Simulation summary

Crystal  Case  Theory  Remark  E − E$_{wz}$ [meV per formula unit]
zinc blende ZnS with Cd on 16.7% of the cation sites  stress-free, one quasi-random Zn40Cd8S48 cell  r2SCAN  not checked against measurements  -3.9
Zn$_{0.67}$Mg$_{0.33}$O in the flat-layer P6_3/mmc-type hexagonal structure (planarity imposed), cation sites 2.08% occupied by Zr and 2.08% vacant for charge neutrality  0 GPa, Zn$_{30}$Mg$_{16}$ZrO$_{48}$ quasirandom supercell, single configuration  HSE06 on r2SCAN+rVV10 geometries  not checked against measurements  38.9
strontium-doped zinc blende Zn$_{0.67}$Mg$_{0.33}$O, 4.17 at.% on the cation sublattice  0 GPa, Zn$_{30}$Mg$_{16}$Sr$_{2}$O$_{48}$ quasirandom supercell, single configuration  HSE06 on r2SCAN+rVV10 geometries  not checked against measurements  33.4
zinc blende Al0.67Sc0.33N with C on 2.08% of the anion sites and O on 2.08% of the anion sites  stress-free, one quasi-random Al32Sc16CN46O cell  HSE06 on r2SCAN+rVV10 geometries  not checked against measurements  115.0
hafnium- and carbon-doped cubic rocksalt Al$_{0.67}$Sc$_{0.33}$N (4.17% of cation sites and 4.17% of anion sites, respectively)  0 GPa, Al$_{30}$Sc$_{16}$Hf$_{2}$C$_{2}$N$_{46}$ quasirandom supercell, single configuration  r2SCAN  the same calculation in r2SCAN+rVV10 missed its lab check  145.8
cubic zinc-blende GaN with 4.17% of the cations substituted by Sr and 4.17% by Sn  0 GPa, Ga$_{44}$Sr$_{2}$Sn$_{2}$N$_{48}$ quasirandom supercell, single configuration  r2SCAN  not checked against measurements  31.8
cubic zinc-blende ZnO with 4.17% of the cations substituted by Li and 4.17% by Y  0 GPa, Zn$_{44}$Li$_{2}$Y$_{2}$O$_{48}$ quasirandom supercell, single configuration  LDA  not checked against measurements  25.5
GaN, layered hexagonal, buckling suppressed by constraint, cation-site dopants Be (8.33%) and Si (8.33%)  0 GPa, Ga$_{40}$Be$_{4}$Si$_{4}$N$_{48}$ quasirandom supercell, single configuration  HSE06 on r2SCAN+rVV10 geometries  not checked against measurements  457.2
B1-phase ZnO with Al occupying 12.5% of the cation sites and 6.25% of the cation sites vacant for charge compensation  0 GPa, Zn$_{39}$Al$_{6}$O$_{48}$ quasirandom supercell, single configuration  r2SCAN+rVV10  this method missed its lab check  78.4
rock salt Al0.75Sc0.25N with As on 4.17% of the anion sites  0 GPa, Al$_{36}$Sc$_{12}$N$_{46}$As$_{2}$ quasirandom supercell, single configuration  LDA  the same calculation in r2SCAN+rVV10 missed its lab check  163.1
zinc blende GaN with Be on 12.5% of the cation sites and Hf on 12.5% of the cation sites  stress-free, one quasi-random Ga36Be6Hf6N48 cell  LDA  not checked against measurements  2.1
zinc blende ZnO with Ge on 4.17% of the cation sites and compensating vacancies on 4.17% of the cation sites  stress-free, one quasi-random Zn44Ge2O48 cell  PBEsol  not checked against measurements  16.7
GaN in the NaCl (B1) structure containing 16.7% chromium on the metal sites  0 GPa, Ga$_{40}$Cr$_{8}$N$_{48}$ quasirandom supercell, single configuration  LDA  the same calculation in r2SCAN+rVV10 missed its lab check; an electronic state is unsure  545.9
B1-phase ZnO with Y occupying 8.33% of the cation sites and 4.17% of the cation sites vacant for charge compensation  0 GPa, Zn$_{42}$Y$_{4}$O$_{48}$ quasirandom supercell, single configuration  r2SCAN+rVV10  this method missed its lab check  80.8
ZnO in the flat-layer P6_3/mmc-type hexagonal structure (planarity imposed), 4.17% of cation sites occupied by Mn  0 GPa, Zn$_{46}$Mn$_{2}$O$_{48}$ quasirandom supercell, single configuration  r2SCAN  not checked against measurements; a structure has almost no gap, so the k-mesh may be too coarse  114.8
Be/Zr co-doped rocksalt GaN with 8.33% Be and 8.33% Zr on the cation sites  0 GPa, Ga$_{40}$Be$_{4}$Zr$_{4}$N$_{48}$ quasirandom supercell, single configuration  r2SCAN+rVV10  this method missed its lab check  703.2
AlN, layered hexagonal, buckling suppressed by constraint, cation-site dopants Ca (25%) and Ge (25%)  0 GPa, Al$_{24}$Ca$_{12}$Ge$_{12}$N$_{48}$ quasirandom supercell, single configuration  r2SCAN  not checked against measurements  307.2
cubic zinc-blende GaN with 16.7% of the cations substituted by Li and 16.7% by Ta  0 GPa, Ga$_{32}$Li$_{8}$Ta$_{8}$N$_{48}$ quasirandom supercell, single configuration  r2SCAN+rVV10  not checked against measurements  -24.4
AlN, layered hexagonal, buckling suppressed by constraint, cation-site dopants Mg (6.25%) and W (2.08%)  0 GPa, Al$_{44}$Mg$_{3}$WN$_{48}$ quasirandom supercell, single configuration  r2SCAN  not checked against measurements  180.5
layered hexagonal AlN (layers constrained to be planar) with 16.7% of all cations replaced by Y, exclusively in alternate basal planes  σ = 0, Al$_{40}$Y$_{8}$N$_{48}$ supercell  r2SCAN  not checked against measurements  272.0
AlN, layered hexagonal, buckling suppressed by constraint, cation-site dopants Ca (12.5%) and Sn (12.5%)  0 GPa, Al$_{36}$Ca$_{6}$Sn$_{6}$N$_{48}$ quasirandom supercell, single configuration  PBEsol  not checked against measurements  202.7
AlN, layered hexagonal, buckling suppressed by constraint, cation-site dopants In (8.33%) and Gd (8.33%)  0 GPa, Al$_{40}$In$_{4}$Gd$_{4}$N$_{48}$ quasirandom supercell, single configuration  PBEsol  not checked against measurements  238.4
Mg/Hf co-doped rocksalt Al$_{0.75}$Sc$_{0.25}$N with 4.17% Mg and 4.17% Hf on the cation sites  0 GPa, Al$_{32}$Sc$_{12}$Hf$_{2}$Mg$_{2}$N$_{48}$ quasirandom supercell, single configuration  r2SCAN+rVV10  this method missed its lab check  118.8
zinc blende Al0.67Sc0.33N with Zn on 4.17% of the cation sites and O on 4.17% of the anion sites  stress-free, one quasi-random Al30Sc16Zn2N46O2 cell  HSE06 on r2SCAN+rVV10 geometries  not checked against measurements  108.4
layered hexagonal (held flat) Al0.75Sc0.25N with Ca on 4.17% of the cation sites and Si on 4.17% of the cation sites  stress-free, one quasi-random Al32Sc12Si2Ca2N48 cell  r2SCAN  not checked against measurements  143.7
Ca/Ti co-doped rocksalt Al$_{0.67}$Sc$_{0.33}$N with 8.33% Ca and 8.33% Ti on the cation sites  0 GPa, Al$_{24}$Sc$_{16}$Ti$_{4}$Ca$_{4}$N$_{48}$ quasirandom supercell, single configuration  r2SCAN+rVV10  this method missed its lab check  49.2
GaN, layered hexagonal, buckling suppressed by constraint, cation-site dopants Be (16.7%) and Si (16.7%)  0 GPa, Ga$_{32}$Be$_{8}$Si$_{8}$N$_{48}$ quasirandom supercell, single configuration  r2SCAN  not checked against measurements  490.3
rock salt AlN with Ga on 4.17% of the cation sites and Gd on 4.17% of the cation sites  stress-free, one quasi-random Al44Ga2Gd2N48 cell  r2SCAN+rVV10  this method missed its lab check  381.6
layered hexagonal (held flat) AlN with Be on 12.5% of the cation sites and Sn on 12.5% of the cation sites  stress-free, one quasi-random Al36Be6Sn6N48 cell  LDA  not checked against measurements  250.4
rock salt ZnO with Na on 16.7% of the cation sites and Ga on 16.7% of the cation sites  stress-free, one quasi-random Zn32Na8Ga8O48 cell  r2SCAN+rVV10  this method missed its lab check  10.3
Na/In co-doped rocksalt ZnO with 25% Na and 25% In on the cation sites  0 GPa, Zn$_{24}$Na$_{12}$In$_{12}$O$_{48}$ quasirandom supercell, single configuration  HSE06 on r2SCAN+rVV10 geometries  the same calculation in r2SCAN+rVV10 missed its lab check  -48.3
cubic zinc-blende ZnO with 16.7% of the cations substituted by Li and 16.7% by Y  0 GPa, Zn$_{32}$Li$_{8}$Y$_{8}$O$_{48}$ quasirandom supercell, single configuration  HSE06 on r2SCAN+rVV10 geometries  not checked against measurements  47.3